DFT results

According to r²SCAN, Zn₇Sn(SH)₈Cl₈ (P1) has a magnetization M of 0.0 μB per atom. At the PBEsol level, Zr2CdN (P63/mmc) shows a magnetization M of 0.0 μB per atom. At the r2SCAN+rVV10 level, TaTe₄S₂ (P1) shows a magnetization M of 0.0 μB per atom. At the r²SCAN level, Rb4Sr4BiV3O16 (P-1) shows a magnetization M of 0.0 μB per atom. At the r²SCAN level, CsSmP₂S₆ (P2₁) (remark: 4f moments left out) shows a magnetization M of 0.0 μB per atom. According to r2SCANh, Bi₃HfTiTa₁₁O₃₆ (P1) has a magnetization M of 0.0 μB per atom. According to r²SCAN, NiIr₂Ge₆ (Immm) has a magnetization M of 0.0 μB per atom. At the r²SCAN level, ScH2I (Pcca) shows a magnetization M of 0.0 μB per atom. According to r²SCAN, AcPaC₂ (R3̄m) has a magnetization M of 0.0 μB per atom. At the r2SCAN+rVV10 level, In₃SbS₂ (Pmn2₁) shows a magnetization M of 0.0 μB per atom. According to r2SCAN+U, RbBaBiF6 (P3) has a magnetization M of 0.0 μB per atom. According to r²SCAN, Cu₂MgSnTe₄ (I4̄) has a magnetization M of 0.0 μB per atom. According to r²SCAN, MgCoCrO4 (P4122) has a magnetization M of 0.1 μB per atom. According to r2SCAN+rVV10, LiCd₂Al₅Te₁₀ (I4̄) has a magnetization M of 0.0 μB per atom. According to r²SCAN, Pd7Al12 (Pm) has a magnetization M of 0.0 μB per atom. At the r2SCANh level, MoIn₂₆SnP₂₆ (F4̄3m) (remark: the magnetic order is undecided) shows a magnetization M of 0.0 μB per atom. According to r²SCAN, TaW7C8 (P-6m2) has a magnetization M of 0.0 μB per atom. According to r²SCAN, Ag₆Ga₇O₁₄ (R3̄) has a magnetization M of 0.0 μB per atom. According to r²SCAN, Y₂(CN₂)NCl (Cmmm) has a magnetization M of 0.0 μB per atom. At the r²SCAN level, Ca5Y2O8 (C2/m) shows a magnetization M of 0.0 μB per atom. According to HSEsol, Ca2HfO4 (Pbam) has a magnetization M of 0.0 μB per atom. According to HSEsol, La₃BiO₆ (Ia3̄) has a magnetization M of 0.0 μB per atom. According to r²SCAN, LiMg5Ti12O30 (Amm2) (remark: the magnetic order is undecided) has a magnetization M of 0.0 μB per atom. According to r2SCAN+rVV10, BaLa2SnOSe (P4/nmm) has a magnetization M of 0.0 μB per atom.